Simulation summary

According to r2SCAN meta-GGA, La4NiAu (P21/m) has a magnetic moment of 0.00 μB/atom.
At the r2SCAN meta-GGA level, tetragonal Y2MnIr3P4 (P-4m2, tetragonal) shows a magnetic moment of 0.00 μB/atom.
According to r2SCAN+rVV10, FeAlSb6 (C2/m) has a magnetic moment of 0.00 μB/atom.
At the r2SCAN meta-GGA level, rhombohedral LiAmSe2 (R-3m, rhombohedral) shows a magnetic moment of 1.50 μB/atom.
At the r2SCAN meta-GGA level, tetragonal Ti4VBi2 (I4/mcm, tetragonal) shows a magnetic moment of 0.00 μB/atom.
According to r2SCAN meta-GGA, tetragonal WFe5 (P4/mmm, tetragonal) has a magnetic moment of 1.94 μB/atom.
At the r2SCAN+U level, triclinic Na2FeSnF6 (P1, triclinic) shows a magnetic moment of 0.40 μB/atom.
At the r2SCAN meta-GGA level, Eu3GdO4Cl4 (Pmm2) shows a magnetic moment of 2.08 μB/atom.
At the r2SCAN meta-GGA level, tetragonal Fe3Co2 (I4/mmm, tetragonal) shows a magnetic moment of 2.47 μB/atom.
At the r2SCAN meta-GGA level, trigonal EuPdTeO6 (P312, trigonal) shows a magnetic moment of 0.78 μB/atom.
According to r2SCAN meta-GGA, tetragonal CaNiRhP2 (I-4m2, tetragonal) has a magnetic moment of 0.00 μB/atom.
At the r2SCAN meta-GGA level, cubic CoNiIrGa (F-43m, cubic) shows a magnetic moment of 0.67 μB/atom.
According to r2SCAN meta-GGA, Rb3NpF6 (P21/c) has a magnetic moment of 0.40 μB/atom.
According to r2SCAN meta-GGA, cubic MnNiPtCu (F-43m, cubic) has a magnetic moment of 1.17 μB/atom.
At the r2SCAN+U level, orthorhombic FeAm3O6 (Cmc21, orthorhombic) shows a magnetic moment of 1.30 μB/atom.
At the r2SCAN meta-GGA level, tetragonal Sc2Ni9Al (P4/mmm, tetragonal) shows a magnetic moment of 0.17 μB/atom.